TaCr<sub>3</sub>Al<sub>2</sub>C<sub>2</sub> (P3m1), neutral C vacancy (next to 3 Cr and 3 Ta), calculated in a cell of 32 atoms by r2SCAN+rVV10 → N(E) within ~0.4 eV of E<sub>F</sub> 0.613 states/eV per atom
Mg2Zn2S3Te (Cm) by DFT-PBEsol → wavenumber of the lowest-lying optical phonon at the Brillouin zone centre (negative if imaginary) 45.10 cm^-1
Hf<sub>3</sub>TaS<sub>2</sub>Se<sub>6</sub> (P2/m), neutral Hf vacancy (next to 4 S and 2 Se), calculated in a cell of 36 atoms by DFT (r2SCAN) (remark: doubtful: the cell, or its vacuum, may be too small for this result) → N(E) within ~0.4 eV of E<sub>F</sub> 0.179 states/eV per atom
Ag<sub>7</sub>AuCuSn<sub>2</sub> (Cm) by PET-OMat-S (machine-learned potential) (remark: doubtful: the cell and its end members may not have kept one structure) → alloy formation enthalpy from the C2/m parent compounds Au<sub>8</sub>CuSn<sub>2</sub> and Ag<sub>8</sub>CuSn<sub>2</sub> -7.943 meV/atom
BaSrTe<sub>2</sub> (R3m), (11-20) facet, d<sub>slab</sub> = 7.0 Å by PBEsol+D3(BJ) → E<sub>vac</sub> − E<sub>CBM</sub> 1.9 eV
InAlAsSb (R3m) by DFT (r2SCAN) → lattice parameter a 4.335 Å, cell length c 42.66 Å
Be<sub>2</sub>Hf (P6/mmm), Nb substituting for Hf, substituted fraction x = 1/12 by hybrid DFT (HSE06) → N(E) within ~0.4 eV of E<sub>F</sub> 0.398 states/eV per atom
FeIr<sub>2</sub>Pd (R-3m), (11-20) facet, d<sub>slab</sub> = 8.1 Å by DFT (r2SCAN) → N(E) within ~0.2 eV of E<sub>F</sub> 1.065 states/eV per atom, spin polarization near the Fermi level 1.94 %, largest atomic spin magnetic moment 3.220 Bohr magnetons
HfNb<sub>2</sub>Se<sub>6</sub> (C2/m) by rev-vdW-DF2 → N(E) within ~0.2 eV of E<sub>F</sub> 0.563 states/eV per atom
MnCoSi<sub>2</sub> (C2/m) by DFT (r2SCAN) → θ<sub>D</sub> from elastic constants 652.5 K
Ti<sub>2</sub>Rh (I4/mmm) by DFT (r2SCAN) → E<sub>form</sub> -0.7 eV per atom
chalcopyrite ZnSnN<sub>2</sub> by DFT (r2SCAN) → computed direct gap E<sub>g</sub>,dir 0.389 eV
Hf4SnC2Bi (P-6m2) by r2SCAN+rVV10 (remark: doubtful) → N(E) within ~0.4 eV of E<sub>F</sub> 0.368 states/eV per atom
PbSi3 (P-4m2), In substituting for Pb, 1 in 8 by optB88-vdW → N(E) within ~0.4 eV of E<sub>F</sub> 0.194 states/eV per atom
Au<sub>2</sub>Ag<sub>2</sub>SnBi (I4mm), neutral Sn on the Bi site, vs. pure elements, 30 atoms/cell by DFT (r2SCAN) → formation enthalpy -0.2 eV
UCo<sub>3</sub> (C2/m), Ni substituting for Co (site 1 of 3), substituted fraction x = 1/27 by DFT-PBEsol → N(E) within ~0.4 eV of E<sub>F</sub> 1.621 states/eV per atom
BaPdAs (P-6m2), (11-20) facet, d<sub>slab</sub> = 4.3 Å by TM → work function Φ 3.4 eV
Y<sub>4</sub>Rh<sub>2</sub>Au (R-3m), (10-11) facet, d<sub>slab</sub> = 12.4 Å by DFT-PBEsol → work function Φ 3.0 eV
CsRbAg<sub>2</sub>HfSe<sub>4</sub> (P2), neutral Ag vacancy (site 2 of 2), vs. pure elements, 36 atoms/cell by r2SCAN+D3(BJ) (remark: doubtful: it includes the strain energy of another functional's geometry) → formation enthalpy 1.4 eV
Au<sub>5</sub>Ag (P-6m2), Zn substituting for Ag, substituted fraction x = 1/4 by DFT (r2SCAN) → N(E) within ~0.4 eV of E<sub>F</sub> 0.291 states/eV per atom
W<sub>3</sub>MoN<sub>4</sub> (Pmn2<sub>1</sub>), (010) facet, d<sub>slab</sub> = 11.4 Å by hybrid DFT (HSE06) → computed E<sub>gap</sub> 0.0 eV
HfGe<sub>3</sub>Si<sub>2</sub>N<sub>8</sub> (C2/m) by DFT-PBEsol → computed widest gap in the density of states around E<sub>F</sub> 1.012 eV, computed energy gap between occupied and unoccupied states 1.012 eV
TiNb<sub>2</sub>Mo<sub>6</sub> (P-1), (010) facet, d<sub>slab</sub> = 13.3 Å by DFT (r2SCAN) → ⟨d<sub>NN</sub>⟩ 2.650 Å, film thickness (nucleus to nucleus) 11.24 Å, separation of the closest pair of atoms 2.576 Å
ScTi<sub>3</sub>In<sub>3</sub> (P6<sub>3</sub>/m), (0001) facet, d<sub>slab</sub> = 4.7 Å by DFT (r2SCAN) → work function Φ 4.2 eV